Computed values

compound, case, functional, remark, result
otherwise H-saturated Si(111), "reaction Br* + H* → HBr(g) (recombinative desorption) at two neighbouring top atoms (Ge-Br and Ge-H), lateral cell area of 1.15 nm²", transition-state theory on rev-vdW-DF2//r2SCAN+rVV10, r2SCAN+rVV10 missed its lab check on barriers; the products lie above the transition state, lg(k/s⁻¹) at 400 °C -2.6; lg(k/s⁻¹) at 600 °C 1.1; lg(k/s⁻¹) at 800 °C 3.5; lg(k/s⁻¹) at 1000 °C 5.1
2×1 reconstruction of the clean Si(001) surface, "reaction C2H2(g) → C2H2* (addition to dangling bonds; one C atom bonds to each site) at the two atoms of one dimer (bare Si and bare Si), lateral cell area of 2.36 nm²", transition-state theory on HSE06-D3(BJ)//r2SCAN+rVV10, r2SCAN+rVV10 missed its lab check on barriers; a barrierless path may exist, "lg(k/s⁻¹), adsorbed state → TS, at 400 °C 11.7; lg(k/s⁻¹), adsorbed state → TS, at 600 °C 11.8; lg(k/s⁻¹), adsorbed state → TS, at 800 °C 11.9; lg(k/s⁻¹), adsorbed state → TS, at 1000 °C 12.0"
H-terminated Ge(110) (one H per surface Ge atom), "etch step (*Ge)(*GeH)2GeF + HF(g) + H2O(g) → (*Ge)(*GeH)GeF2 + *GeH2 + H2O(g) (HF breaking the Ge-Ge chain bond, with H2O as the proton's relay), 1.36 nm² slab model", transition-state theory on HSE06-D3(BJ)//r2SCAN+rVV10 with a ωB97M-V cluster correction, r2SCAN+rVV10 missed its lab check on barriers, log₁₀[k(25 °C)/s⁻¹] for reaction from the adsorbed complex -30.8; log₁₀[k(250 °C)/s⁻¹] for reaction from the adsorbed complex -12.6; log₁₀[k(600 °C)/s⁻¹] for reaction from the adsorbed complex -2.8
CuCl(110) facet, "ligand transfer Cl* + Hacac → acac* + HCl, which hands acac to a top Cu atom (originally bonded to 3 Cl), A = 1.60 nm² per surface cell", transition-state theory on HSE06-D3(BJ)//r2SCAN+rVV10, "r2SCAN+rVV10 missed its lab check on barriers; a lower path may exist; the products lie above the transition state; the whole slab distorted, so it may not be the real surface", "log10 of the rate coefficient in s⁻¹ for crossing the activation barrier from the adsorbed state, 150 °C -9.9; log10 of the rate coefficient in s⁻¹ for crossing the activation barrier from the adsorbed state, 250 °C -5.3; log10 of the rate coefficient in s⁻¹ for crossing the activation barrier from the adsorbed state, 350 °C -2.1"
α-cristobalite SiO2(101) with 4.9 single silanols per nm², "reaction O-WF5* + H2O + H2O → O-WF4(OH)* + HF + H2O (co-reactant's ligand exchange; following O-H* + WF6 → O-WF5* + HF; the grafted W is bonded to one O of the surface), 1.63 nm² cell", transition-state theory on rev-vdW-DF2//r2SCAN+rVV10, r2SCAN+rVV10 missed its lab check on barriers; the products lie above the transition state, "lg(k/s⁻¹), adsorbed state → TS, at 100 °C 0.7; lg(k/s⁻¹), adsorbed state → TS, at 200 °C 3.0; lg(k/s⁻¹), adsorbed state → TS, at 300 °C 4.5; lg(k/s⁻¹), adsorbed state → TS, at 400 °C 5.5"
pristine β-Si3N4(0001), "etch step *NH2 + *NH → *N + NH3(g) (NH3 forming from NH2 and a neighbouring NH; once the site has reacted with 3 HCl), A = 1.50 nm² per surface cell", transition-state theory on RPBE//r2SCAN+rVV10, "not checked against measurements; the initial surface may have a lower form; the products lie above the transition state; the surface is metastable, as it has a lower form", log10[k(25 °C)/s⁻¹] for crossing the barrier -4.0; log10[k(250 °C)/s⁻¹] for crossing the barrier 3.4; log10[k(600 °C)/s⁻¹] for crossing the barrier 7.4
"H/GaN(0001), with the reaction site excluded from the H coverage", "reaction OH* + H* → H2O(g) (recombinative desorption) at two neighbouring top atoms (Ga-OH and Ga-H), H on 3 of every 4 surface atoms, 1.05 nm² slab cell", transition-state theory on RPBE//r2SCAN+rVV10, r2SCAN+rVV10 missed its lab check on barriers; the products lie above the transition state, lg(k/s⁻¹) at 700 °C 5.2; lg(k/s⁻¹) at 900 °C 6.5; lg(k/s⁻¹) at 1100 °C 7.4
amorphous Al2O3 with no terminating surface groups, "reaction HfCl4 → HfCl3* + Cl* (dissociative adsorption), lateral cell size 1.11 nm²", transition-state theory on HSE06-D3(BJ)//r2SCAN+rVV10, r2SCAN+rVV10 missed its lab check on barriers; one patch of a glass that a learned potential made, log10(k_f/s⁻¹) at 100 °C starting from the adsorbed pre-reaction complex 10.7; log10(k_f/s⁻¹) at 200 °C starting from the adsorbed pre-reaction complex 11.0; log10(k_f/s⁻¹) at 300 °C starting from the adsorbed pre-reaction complex 11.2; log10(k_f/s⁻¹) at 400 °C starting from the adsorbed pre-reaction complex 11.3
"adsorbate-free, SrO-terminated (001) slab of tetragonal SrTiO3", "etch step *OH + *OH → *O + H2O(g) (H2O forming from OH and a neighbouring OH; once the site has reacted with 2 HF), A = 1.21 nm² per surface cell", transition-state theory on ωB97M-V//r2SCAN+rVV10, not checked against measurements; the initial surface may have a lower form; the products lie above the transition state, log10[k(25 °C)/s⁻¹] for crossing the barrier -0.9; log10[k(250 °C)/s⁻¹] for crossing the barrier 5.7; log10[k(600 °C)/s⁻¹] for crossing the barrier 9.2
otherwise clean silicon (001)-2×1 surface with one carbon atom just beneath the site, "reaction H* + H* → H2(g) (recombinative desorption) at the two atoms of one dimer (Si-H and Si-H), lateral cell area of 2.36 nm²", transition-state theory on r2SCAN+rVV10, this method missed its lab check on barriers; a lower path may exist, lg(k/s⁻¹) at 400 °C -5.6; lg(k/s⁻¹) at 600 °C -1.2; lg(k/s⁻¹) at 800 °C 1.5; lg(k/s⁻¹) at 1000 °C 3.4